{"formula": "a-In-Zn-O (cation ratio In:Zn = 1:3)", "case": "O atom (bonded to 2 In and 2 Zn; 2.98 Å from the defect) at interstitial H (charge +1; as a hydroxyl; nearest metals Zn at 2.3 Å, Zn at 2.4 Å, In at 2.6 Å, In at 2.8 Å and In at 2.9 Å)", "xc": "r²SCAN", "remark": "not checked against measurements; a learned potential made the glass; without the cell's charged background, about 0.2 eV higher per unit of positive charge; with the core hole its sign may differ", "initial-state O 1s binding-energy shift (relative to its element's mean in the defect-free film) [eV]": 0.25, "initial-state O 1s binding-energy shift (relative to the same atom without the defect) [eV]": 0.40}
{"formula": "amorphous In-Ga oxide (In:Ga = 3:1)", "case": "O atom (bonded to 2 In and 1 Ga; 3.80 Å from the defect) at interstitial H (charge -1; as a hydroxyl; nearest metals Ga at 2.4 Å, In at 2.4 Å, In at 2.5 Å, In at 2.7 Å and In at 3.5 Å)", "xc": "r²SCAN", "remark": "not checked against measurements; a learned potential made the glass; metals trap two of the electrons, and in HSE06 such forms are almost never as stable as charge +1; includes a lasting rearrangement of the glass; without the cell's charged background, about 0.2 eV higher per unit of positive charge; with the core hole its sign may differ", "initial-state O 1s binding-energy shift (relative to its element's mean in the defect-free film) [eV]": -0.43, "initial-state O 1s binding-energy shift (relative to the same atom without the defect) [eV]": -0.07}
{"formula": "a-In-Ga-O (cation ratio In:Ga = 1:1)", "case": "O atom (neighbours Ga at 1.96 Å (which has 4 O), Ga at 2.00 Å (4 O), In at 2.15 Å (5 O), In at 2.23 Å (6 O); 2.98 Å from the defect) at an O vacancy (charge +2; the missing O was bonded to 1 In and 2 Ga; nearest metals In at 2.2 Å, Ga at 2.4 Å, Ga at 2.8 Å, In at 2.9 Å and In at 3.4 Å)", "xc": "r²SCAN", "remark": "not checked against measurements; a learned potential made the glass; includes a lasting rearrangement of the glass; without the cell's charged background, about 0.2 eV higher per unit of positive charge; with the core hole its sign may differ", "initial-state O 1s binding-energy shift (relative to its element's mean in the defect-free film) [eV]": 1.24, "initial-state O 1s binding-energy shift (relative to the same atom without the defect) [eV]": 0.96}
{"formula": "amorphous In-Ga-Zn-O (In:Ga:Zn = 1:4:1)", "case": "O atom (bonded to 3 Ga; to 2 Ga and 1 Zn without the defect; 3.90 Å from the defect) at an O vacancy (charge +2; the missing O was bonded to 2 Ga and 1 Zn; nearest metals Ga at 1.6 Å, Ga at 2.4 Å, Zn at 2.7 Å, Ga at 3.0 Å and Ga at 3.5 Å)", "xc": "r²SCAN", "remark": "not checked against measurements; a learned potential made the glass; includes a lasting rearrangement of the glass; without the cell's charged background, about 0.2 eV higher per unit of positive charge; with the core hole its sign may differ", "initial-state O 1s binding-energy shift (relative to its element's mean in the defect-free film) [eV]": 0.64, "initial-state O 1s binding-energy shift (relative to the same atom without the defect) [eV]": 0.80}
{"formula": "amorphous Ga2O3", "case": "O atom (bonded to 3 Ga; 2.71 Å from the defect) at interstitial H (charge -1; as a hydroxyl; nearest metals Ga at 2.5 Å, Ga at 2.6 Å, Ga at 2.9 Å, Ga at 3.2 Å and Ga at 3.2 Å)", "xc": "r²SCAN", "remark": "not checked against measurements; a learned potential made the glass; it may ionize in a larger cell; metals trap two of the electrons; without the cell's charged background, about 0.2 eV higher per unit of positive charge; with the core hole its sign may differ", "initial-state O 1s binding-energy shift (relative to its element's mean in the defect-free film) [eV]": -0.02, "initial-state O 1s binding-energy shift (relative to the same atom without the defect) [eV]": -0.05}
{"formula": "a-Ga-Zn-O (cation ratio Ga:Zn = 1:1)", "case": "O atom (bonded to 2 Ga and 1 Zn; to 3 Ga and 1 Zn without the defect; 3.12 Å from the defect) at an O vacancy (charge +2; the missing O was bonded to 2 Ga and 1 Zn; nearest metals Zn at 1.6 Å, Ga at 2.2 Å, Ga at 2.6 Å, Zn at 3.2 Å and Ga at 3.3 Å)", "xc": "r²SCAN", "remark": "not checked against measurements; a learned potential made the glass; includes a lasting rearrangement of the glass; without the cell's charged background, about 0.2 eV higher per unit of positive charge; with the core hole its sign may differ", "initial-state O 1s binding-energy shift (relative to its element's mean in the defect-free film) [eV]": -0.35, "initial-state O 1s binding-energy shift (relative to the same atom without the defect) [eV]": -0.68}
{"formula": "amorphous In-Ga-Zn-O (In:Ga:Zn = 2:3:1)", "case": "O atom (bonded to 1 In, 1 Ga and 1 Zn; 3.39 Å from the defect) at an O vacancy with one H 3.0 Å away (charge -1; as H on metal; the missing O was bonded to 2 Ga and 1 Zn; the metals nearest to the vacant site are Zn at 1.8 Å, In at 2.0 Å, In at 2.5 Å, Ga at 3.3 Å and Ga at 3.5 Å)", "xc": "r²SCAN", "remark": "not checked against measurements; a learned potential made the glass; metals trap two of the electrons, and in HSE06 such forms are almost never as stable as charge +1; includes a lasting rearrangement of the glass; without the cell's charged background, about 0.2 eV higher per unit of positive charge; with the core hole its sign may differ", "initial-state O 1s binding-energy shift (relative to its element's mean in the defect-free film) [eV]": -0.32, "initial-state O 1s binding-energy shift (relative to the same atom without the defect) [eV]": 0.23}
{"formula": "amorphous In-Ga-Zn oxide (In:Ga:Zn = 3:2:1)", "case": "O atom (bonded to 1 In, 1 Ga and 1 Zn; 2.78 Å from the defect) at interstitial H (charge -1; as H on metal; nearest metals Zn at 1.7 Å, In at 1.8 Å, In at 2.6 Å, In at 3.3 Å and Ga at 3.7 Å)", "xc": "r²SCAN", "remark": "not checked against measurements; a learned potential made the glass; usually not the lowest form at this charge; without the cell's charged background, about 0.2 eV higher per unit of positive charge; with the core hole its sign may differ", "initial-state O 1s binding-energy shift (relative to its element's mean in the defect-free film) [eV]": -0.15, "initial-state O 1s binding-energy shift (relative to the same atom without the defect) [eV]": 0.06}